DFT results

SevenNet-l3i5 (machine-learned potential) predicts that Cd4OS3 (Pmn2_1) has a lowest ω_opt(Γ) (< 0 if imaginary) of 43.17 cm⁻¹.
SG4 predicts that the hafnium scandium cobalt antimonide Hf3Sc3CoSb2 (P-62m) has a lowest ω_opt(Γ) (< 0 if imaginary) of 84.97 cm⁻¹.
PET-OMAD-S (machine-learned potential) gives SrW2O6 (P-31m) a lowest ω_opt(Γ) (< 0 if imaginary) of -123.2 cm⁻¹.
PBEsol predicts that C6H28N6S6Ge2 (P-1) has a lowest ω_opt(Γ) (< 0 if imaginary) of 43.85 cm⁻¹, a direction-averaged optical dielectric constant of 3.444 and a zero-frequency electronic refractive index (directional average) of 1.856.
PBEsol predicts that rutile ZnF2 (P42/mnm) has a lowest ω_opt(Γ) (< 0 if imaginary) of 61.54 cm⁻¹.
HSE06+D3(BJ) predicts that C14H22CuN4 (P-1) (remark: doubtful: the cell isn't fully relaxed) has a lowest ω_opt(Γ) (< 0 if imaginary) of -31.01 cm⁻¹.
PBEsol predicts that VRuCoPd intermetallic (Pmmm) has a lowest ω_opt(Γ) (< 0 if imaginary) of 53.77 cm⁻¹.
PBEsol predicts that the zirconium niobium aluminum carbide Zr3NbAl2C2 (P3m1) has a lowest ω_opt(Γ) (< 0 if imaginary) of 73.03 cm⁻¹.